Calculated properties

LAK predicts that 2H-SnS2 (remark: doubtful: it includes the strain energy of another functional's geometry) has a relative total energy (Fd-3m phase taken as zero) of 4.95 meV atom⁻¹.